{"compound": "V_O near the orthorhombic HfO2(100)/amorphous SiO2 interface", "system": "orthorhombic HfO2, 0.4 Å from interface 2, Hf CN = 2", "method": "HISS", "remark": "one site in one model; a metastable level in HSE06; the same calculation in HSE06 missed its lab check", "trap level E_t(+2/+1) referenced to E_V of orthorhombic HfO2 [eV]": 5.31, "trap level E_t(+1/0) referenced to E_V of orthorhombic HfO2 [eV]": 5.27, "trap level E_t(0/-1) referenced to E_V of orthorhombic HfO2 [eV]": 6.18, "trap level E_t(-1/-2) referenced to E_V of orthorhombic HfO2 [eV]": 5.99}
{"compound": "an O vacancy near the interface of orthorhombic HfO2(100) on amorphous Al2O3", "system": "5.9 Å into the orthorhombic HfO2 from interface 1, at a site bonded to 3 Hf", "method": "TASK", "remark": "one site in one model; a metastable level in HSE06; the same calculation in HSE06 missed its lab check", "trap level E_t(+1/0) referenced to E_V of orthorhombic HfO2 [eV]": 3.78, "trap level E_t(0/-1) referenced to E_V of orthorhombic HfO2 [eV]": 4.90, "trap level E_t(-1/-2) referenced to E_V of orthorhombic HfO2 [eV]": 4.76}